Task: estimate the PBEsol at r²SCAN's lattice result for S on C's site next to Si on C's site in 4H-SiC [P63mc] (4H polytype, charge +2, C1 symmetry, local vibrational mode: the 2nd highest of 3, in a phonon gap) (remark: its lab check passed, but had no case like this).
Answer: harmonic wavenumber ν̃ 664 1/cm